Bi8S9 in R-3m / rev-vdW-DF2 / calculated Eg: 0.00 eV
cobalt aluminate (CoAl2O4) in Fd-3m, -2.4% strain applied along the [110] axis / rigid-ion Morse (force field) / strain energy Es: 4.132 meV/atom / uniaxial stress σ (positive in tension): -6.003 GPa
SnSSe in P-3m1, +1% biaxial strain in the (0001) plane / r²SCAN+rVV10 / me*: 0.33 m_e
Fe7Ni in P-6m2 / MEAM (force field) / Voigt–Reuss–Hill shear modulus: 51.38 GPa / Hill-averaged Young's modulus: 140.4 GPa / elastic stiffness constant C11: 247.8 GPa / elastic stiffness constant C12: 154.7 GPa / elastic stiffness constant C13: 122.7 GPa / elastic stiffness constant C33: 281.6 GPa
Al2ScN3 in P3m1 / DFT (r2SCAN) / static dielectric constant κ: 10.1
TiRh2CuAl8 in Cmmm / DFT (r2SCAN) / calculated Eg: 0.00 eV
Ge2SSe in P21/m / rev-vdW-DF2 / lattice parameter a: 4.356 Å / cell parameter along the b axis: 3.789 Å / cell parameter along the c axis: 10.75 Å / ρ: 4.797 g cm⁻³ / average nearest-neighbor distance ⟨dNN⟩: 2.495 Å / conventional unit cell angle β: 90.63 °
SnPt2Se6, sheet / DFT (PBE) / electron affinity (EA): 4.44 eV
bismuth selenochloride (BiSeCl) in Pnma, at 6 gigapascals / DFT (PBE) / static dielectric constant κ: 23.5
RhCo4 in R-3m, +1% strain applied along the [0001] axis / DFT (PBEsol) / average DOS within approximately ±0.2 eV of the Fermi level: 1.277 states/eV per atom / degree of spin polarisation around EF: -42.45 % / maximum local spin moment: 1.723 μ_B / strain energy Es: 1.218 meV/atom / uniaxial stress σ (positive in tension): 3.838 GPa
HfVSi2 in R-3m / TPSS / calculated Eg: 0.00 eV
antimony telluride (Sb2Te3) in Pnma, under biaxial strain of +1% in the (100) plane / PBE+D3(BJ) (remark: doubtful) / me*: 0.10 m_e